{"compound": "KAgSeCl₆", "space_group": "P312", "method": "r2SCAN+rVV10", "calculated Eg [eV]": 2.12}
{"compound": "FrAlTe₂", "space_group": "C2/c", "method": "r2SCAN+rVV10", "calculated smallest direct band-gap energy Eg,dir [eV]": 2.60, "calculated band gap with SOC [eV]": 2.31, "calculated spin-orbit-corrected direct band-gap energy [eV]": 2.52}
{"compound": "CoGaIO₆", "space_group": "P3̄1c", "method": "r2SCAN meta-GGA", "effective mass of electrons [mₑ]": 0.43}
{"compound": "Sr₃As₂", "space_group": "Pnma", "method": "r2SCAN+rVV10", "b-axis hole effective mass [mₑ]": 0.70, "m*h,a [mₑ]": 1.2, "c-axis hole effective mass [mₑ]": 1.2}